DFT results

r2SCAN run on LuAgS2 (#62), (1 0 0) facet (remark: perhaps lowered by a distortion) finished: surface energy per unit area = 0.59 J m⁻²